{"formula": "HfCl4 adsorbed on H-terminated Si(111), with one H on each top Si atom", "case": "coverage 0.87 × 10¹⁴ cm⁻², molecular state", "xc": "r2SCAN+rVV10", "closest bonding distance of adsorbate Hf to surface H [Å]": 2.59, "largest adsorption-induced change in Hf-Cl bond length [Å]": 0.010}